First-principles data

Task: estimate the optB88-vdW result for Ta3Ru3Ga2 (space group R3m) (remark: doubtful: it includes the strain energy of another functional's geometry).
Answer: heat of formation -0.28 eV/atom

Q: What does DFT-PBEsol give for Ag₃Rh₃Ir₆Al₄ (space group Cm, no. 8)?
A: The lowest zone-center optical phonon frequency (negative if imaginary) is 68.68 1/cm.